Simulation summary

formula	symmetry	functional	unscreened Drude plasma frequency ħω_p [eV]	minimum principal-axis bare plasma energy ħω_p,min [eV]	ħω of the lowest plasmon [eV]	Q_LSP (−ε′/ε″) at 633 nm	αs (opaque sample) [%]	visible light transmission (VLT) through a 10 nm film [%]
Cu2 Ga1 Ir1	P4/mmm	r²SCAN	5.52	3.50	17.79	0.41	39	29
Ca1 Sn9 Y2	P4/mmm	r²SCAN	6.54	6.44	13.66	0.97	22	17